compound; space group; functional; low-frequency dielectric constant
monoclinic F5 Lu1 Zn1; C2/c; PBE0; 5.2